DFT results

crystal, case, method, remark, result
"Mn_Al, Mn_Ga or Mn_In at the In₀.₅Al₀.₅As/In₀.₅Ga₀.₅As(001) interface", 1.44×10¹⁴ cm⁻², r2SCAN, -, "energy relative to the main interface site (in place of In, in the interior of In0.5Ga0.5As) 0.09 eV; energy relative to the main interface site (in place of Ga, in the interior of In0.5Ga0.5As) -0.02 eV; energy relative to the main interface site (in place of Ga, in the eighth atomic layer of In0.5Ga0.5As) -0.02 eV; energy relative to the main interface site (in place of In, in the fourth atomic layer of In0.5Ga0.5As) 0.10 eV; energy relative to the main interface site (in place of Ga, in the fourth atomic layer of In0.5Ga0.5As) 0.00 eV; energy relative to the main interface site (in place of Ga, in the second atomic layer of In0.5Ga0.5As) 0.01 eV"
CaMg2 on AlGaN2(0001), -, r2SCAN with HSE06 band edges, this method failed its lab check, electron barrier 1.12 eV; hole barrier 3.07 eV
VRh3 on α-Ga2O3(11-20), -, r2SCAN, -, interface energy 1.04 J/m²
CoSn₂/α-Ga₂O₃ (0001) Schottky contact, -, r2SCAN, -, interface energy 1.12 J/m²